First-principles data

Crystal & Space group & Theory & Bulk modulus B$_{0}$ [GPa] \\
\hline
ScAsO$_{3}$ & #160 & DFT (r2SCAN) & 93 \\
Rb2BaCr2O8 & R-3m & r2SCAN+U & 40 \\
SnAsS & P-1 & r2SCAN+rVV10 & 24 \\
BiCuCa & #194 & DFT (r2SCAN) & 51 \\